With LDA, we obtain for the HfN electrode on a bilayer dielectric of 2.1-nm-thick HfO2 and 0.5-nm-thick SiO2 with 2 carbon and 1 nitrogen atoms in the oxygen plane a threshold voltage of 0.175 V, a log10 of the gate leakage of -3.49 A/cm², a channel charge of 9.24 10¹²/cm², an effective work function of 4.37 eV and a work of separation of 9.15 J/m².

Calculations on TiN/HfO2 (2.5 nm)/SiO2 (0.5 nm) with 2 N in the oxygen plane and 2 Sc in the contact plane with LDA yield a threshold voltage of -0.209 V, a log10 of the gate leakage of -3.46 A/cm², a channel charge of 15.5 10¹²/cm², an effective work function of 4.00 eV and a work of separation of 7.50 J/m².

Calculations on TiC/HfO2 (2.1 nm)/SiO2 (0.5 nm) with 3 C in the oxygen plane and 4 Hf in the contact plane with LDA yield a threshold voltage of 0.566 V, a log10 of the gate leakage of -5.57 A/cm², a channel charge of 2.16 10¹²/cm², an effective work function of 4.77 eV and a work of separation of 9.29 J/m².

With drift-diffusion with the PBEsol barrier (HSE06 oxide band edges), we obtain for the MoC/1.8 nm HfO2/0.4 nm SiO2 gate stack (cap plane: 2 Al, O plane: 2 N) a threshold voltage of 0.407 V and a channel charge of 5.82 10¹²/cm².

Calculations on WC/HfO2 (2.1 nm)/SiO2 (0.5 nm) with 3 C in the oxygen plane with LDA yield a threshold voltage of 0.371 V, a log10 of the gate leakage of -4.42 A/cm², a channel charge of 5.53 10¹²/cm², an effective work function of 4.57 eV and a work of separation of 8.62 J/m².